DFT results

When HCHO adsorbed on Ir(111) is calculated with rev-vdW-DF2 (remark: this method missed its lab check on binding energies; some starts fell apart, so it may be short-lived), the ΔG of adsorption at 200 °C and a pressure of 10 Pa, harmonic adsorbate model is 0.26 eV, the ΔG of adsorption at 300 °C and a pressure of 10 Pa, harmonic adsorbate model is 0.53 eV and the ΔG of adsorption at 400 °C and a pressure of 10 Pa, harmonic adsorbate model is 0.79 eV. We ran HSE06 on r2SCAN geometries on an O atom (bonded to 2 In, 1 Ga and 1 Zn; to 1 In, 1 Ga and 1 Zn without the defect; 2.50 Å from the defect) at interstitial H (charge -1; as a hydroxyl; nearest metals Ga at 2.4 Å, Zn at 2.6 Å, In at 2.9 Å, Zn at 3.0 Å and Zn at 3.0 Å) in amorphous multicomponent oxide with In, Ga and Zn cations in a mole ratio of 1:3:2 (remark: such values missed their lab check; a learned potential made the glass; metals trap two of the electrons, and in HSE06 such forms are almost never as stable as charge +1; includes a lasting rearrangement of the glass) and found that its ¹⁷O NMR quadrupolar coupling parameter C_Q is 2.52 MHz. We ran PBEsol ΔSCF on r2SCAN+rVV10 geometries on a surface Co atom (bonded to 7 Si, and to Al of the adsorbate; 0.5 Å below the adsorbate-free surface's top heavy atom) beside reacted AlH3(NMe3) (split into C3H11AlN (on Co and Si) and H (on Co)) on clean CoSi2(111) with the surface stacking sequence Si/Co/Si (at a coverage of 0.91/nm²) (remark: its lab check passed, but had no case like this; its calibration, in a metal, may not carry over; other products may be lower) and found that its binding energy Eb of the cobalt 2p3/2 level with respect to the Fermi energy after calibration to one experimental line is 778.68 eV. When the aqueous cleavage of the Si-Si bond of SiH(OSiH3)(SiH3)-SiH3 (a cluster model of silicon's native oxide) by F⁻ (3 further explicit waters, etchant at 1 mol/L, associative path) is calculated with ωB97M-V/SMD//B3LYP-D4 (remark: this method missed its lab check; B3LYP-D4 and ωB97M-V disagree, so the saddle may be misplaced), the gas-phase electronic contribution to ΔG‡ at 25 °C is -72.7 kJ mol⁻¹, the ΔΔG‡_solv (continuum model, 25 °C) is 76.9 kJ mol⁻¹, the ΔZPE term of the free-energy barrier ΔG‡ at 25 °C is -1.6 kJ mol⁻¹, the thermal enthalpy term in the activation free energy at 25 °C is -3.3 kJ mol⁻¹ and the contribution of the entropy of activation to ΔG‡ at 25 °C (−TΔS‡) is 64.3 kJ mol⁻¹. We ran RPBE + dilute-defect thermodynamics with r2SCAN vibrations on interstitial Al in Al3Zr [Pm-3m] (Al-Al dumbbell on Al's site, oriented about ⟨001⟩) (remark: not checked against measurements) and found that its lg cd at thermal equilibrium, 400 °C, stoichiometric material, cd per lattice site is -22.0, its log₁₀ of the thermal-equilibrium defect concentration per lattice site at 400 °C for an 0.2 at.% Al excess is -21.2 and its log₁₀ of the thermal-equilibrium defect concentration per lattice site at 400 °C for an 0.2 at.% Zr excess is -22.6. When a Cl atom (in Cl3Si; bonded to Si; one of 3 alike) of the adsorbed product of the step O-H* + Si(nPr)Cl3 → O-SiCl3* + C3H8 on a-SiO2 (4.1 OH/nm²) (at a coverage of 0.69/nm²) is calculated with PBEsol ΔSCF on r2SCAN+rVV10 geometries (remark: its lab check passed, but had no case like this; one small patch, and a learned potential made the glass; the surface is metastable, as it has a lower form; the product may have lower forms), the Cl 2p3/2 XPS binding energy referred to the vacuum level of the surface before adsorption and calibrated to a single measured peak is 206.18 eV. We ran r2SCAN+rVV10//rev-vdW-DF2 on Al(CH3CH(CH2)CH3)2Cl adsorbed on Al-terminated Al3Ti(110) (remark: the same calculation in rev-vdW-DF2 missed its lab check; some starts fell apart, so it may be short-lived) and found that its binding energy to the surface (negative if bound) is -1.57 eV and its E_form using solid Al and CH4, HCl and H2 gases as references is 3.04 eV. We ran r2SCAN meta-GGA on interstitial Cl in amorphous Ga-Zn oxide (Ga:Zn = 1:1) (at a site where it rests at charge -1 as a chloride ion, with Cl bonded to Zn at 2.49 Å, Zn at 2.54 Å, Zn at 2.54 Å, Zn at 2.66 Å, Fermi level at the conduction band minimum, against ½Cl2) (remark: a learned potential made the glass; not checked against measurements; one site in one model; includes a lasting rearrangement of the glass) and found that its E_f (q = -1) is -1.11 eV. When a Br-for-O substitution in alpha-alumina [R-3c] (total magnetization (μB): 0 for q = +1, 1 for q = 0) is calculated with HSE06 hybrid DFT (remark: one charge is never the lowest (negative U); from an extrapolated curve; such values missed their lab check), the E(q = 0, Req of q = +1) − E(q = 0, Req of q = 0) is 2.55 eV. We ran r2SCAN meta-GGA on a Ga atom (bonded to 5 O at 1.83 to 2.14 Å) in amorphous In-Ga-Zn oxide (In:Ga:Zn = 1:2:1) (defect-free, quenched sample 3) (remark: such values missed their lab check; a learned potential made the glass) and found that its nuclear quadrupole coupling constant C_Q of ⁷¹Ga is -25.4 MHz and its η (EFG) is 0.62. We ran r2SCAN + transition-state theory with a kT/h prefactor on oxygen vacancy near the Al2O3/Al0.25Ga0.75N(0001) interface (0.8 Å into the amorphous Al2O3 from interface 1, the Ga face, (0001), of Al0.25Ga0.75N against Al2O3, total charge 0, reaction: the O vacancy + H2 → 2 H on its cations) (remark: one path at one site in one model; an end point may not be fully relaxed; more than one step, with one saddle converged; not checked against measurements) and found that its log10(kf/s⁻¹) with zero-point energy correction at 125 °C is 7.0 and its log10(kf/s⁻¹) with zero-point energy correction at 400 °C is 9.7. We ran PBE0-D3(BJ)//ωB97X-D3(BJ) on the gas-phase dissociative ionization e⁻ + ZrCl3(SMe) → ZrCl3⁺ + SMe + 2 e⁻ (remark: not checked against measurements) and found that its thermochemical threshold at 0 K is 11.35 eV. We ran HSE06 (partly with r2SCAN force constants) + T-matrix and Boltzmann transport on the N vacancy in wurtzite gallium nitride (charge state +3, free-carrier scattering neglected, defect concentration 1 × 10²⁰ cm⁻³, directionally averaged) (remark: the same calculation in r2SCAN missed its lab check on dopants that give free carriers; the defect's scattering is probably a little low; a lower structure may have been missed; this charge state may not be the stable one) and found that its lattice thermal conductivity κL at room temperature for a boundary mean free path of 20 nm is 14.7 W/(m·K), its lattice thermal conductivity κL at room temperature for a boundary mean free path of 100 nm is 29.3 W/(m·K) and its lattice thermal conductivity κL at room temperature for a boundary mean free path of 1000 nm is 51.9 W/(m·K). We ran ωB97X-D3(BJ) on gaseous Sn(hmds)2⁻ (doublet, anion of: bis(bis(trimethylsilyl)amido)tin) and found that its ZPE correction is 12.506 eV. When a single Al adatom at an A-type step on Al(111) with Ge in every other edge site is calculated with transition-state theory on r2SCAN+rVV10 (remark: this method missed its lab check on barriers; the adatom is metastable, as it's lower once it enters or rearranges the surface; the added element's arrangement is assumed), the k_hop,down per path (T = 25 °C) is 1.1e+06 s⁻¹, the k_hop,down per path (T = 100 °C) is 2.2e+07 s⁻¹, the k_hop,down per path (T = 250 °C) is 6.4e+08 s⁻¹ and the k_hop,down per path (T = 400 °C) is 4.2e+09 s⁻¹. When the gas-phase reaction Ir(hfac)(cod) + NH3 → Ir(NH2)(cod) + Hhfac (cod: 1,5-cyclooctadiene, hfac: hexafluoroacetylacetonato) is calculated with ωB97M(2)//PBE0-D3(BJ) (remark: not checked against measurements; a species has a lower, rearranged form), the ΔrH(298 K) is 208.0 kJ mol⁻¹. We ran CCSD(T)//ωB97X-D3(BJ) on the appearance of Rh⁺ from gas-phase RhI under electron impact (co-products: I + 2 e⁻) (remark: not checked against measurements; includes a large, rough spin-orbit shift; an atom's spin-orbit lowering may be too small) and found that its thermochemical threshold at 0 K is 10.01 eV. When CH2CHC(CCH)CHC* + O* → CHCHC(CCH)CHC* + OH* on Ru(10-15) is calculated with RPBE//rev-vdW-DF2 (remark: not checked against measurements), the ΔE_rxn (species adsorbed separately) is 0.30 eV. When Hf0.5Zr0.5O2 (polar orthorhombic Pca2₁) doped with Sr on 3.12% of the cation sublattice and charge-balanced by vacancies on 1.56% of O sites ((001) growth plane, -1% biaxial strain, disorder represented by a single quasi-random Zr16Hf15SrO63 supercell) is calculated with r2SCAN+rVV10, the effective coordination number around Sr is 6.3, the mean bond distance of Sr to its bonded neighbours is 2.433 Å, the effective coordination number around Hf is 6.7, the mean bond distance of Hf to its bonded neighbours is 2.121 Å, the effective coordination number around Zr is 6.6 and the mean bond distance of Zr to its bonded neighbours is 2.136 Å. We ran DD-PBE0 on r2SCAN geometries on an extra Cu atom in organosilicate glass (SiCOH) with two methyl groups to three Si (charge +1, mean over cells) (remark: not checked against measurements; the glass is a bond-switching model) and found that its overall barrier to travel 10 Å from the most stable position is 0.66 eV. When CN(ads) → C(ads) + N(ads) on W(110) is calculated with harmonic transition-state theory on rev-vdW-DF2 (remark: this method missed its lab check on barriers), the base-10 logarithm of the forward reaction rate constant in s⁻¹ at 200 °C is -2.3, the base-10 logarithm of the forward reaction rate constant in s⁻¹ at 300 °C is 0.4, the base-10 logarithm of the forward reaction rate constant in s⁻¹ at 400 °C is 2.3 and the log10 kb (s⁻¹ per site, unit coverages) at 300 °C is -5.5. We ran r2SCAN on r2SCAN+rVV10 geometries on 2H-WS2 (P63/mmc) with As on 1.56% of the S sites (5.7×10²⁰ cm⁻³) (bulk layered crystal, periodic array of neutral dopants, at the undoped r2SCAN+rVV10 lattice, no spin-orbit coupling) (remark: not checked against measurements) and found that its energy of the conduction valley at 0.25 of the way from K to H relative to the band edge (undoped host) is 0.168 eV and its change on doping in the energy of the conduction valley at 0.25 of the way from K to H relative to the band edge is 0.010 eV. When amorphous NbN (without spin) is calculated with r2SCAN meta-GGA (remark: not checked against measurements; a learned potential made the glass; rough, from one cell), the bulk modulus is 240 GPa. When the gas-phase reaction Ti(CH3)2Cp2 → Ti(CH3)Cp2 + CH3 is calculated with r2SCAN+rVV10//PBE0-D3(BJ), the heat of reaction, ΔH, at 298 K is 173.4 kJ mol⁻¹.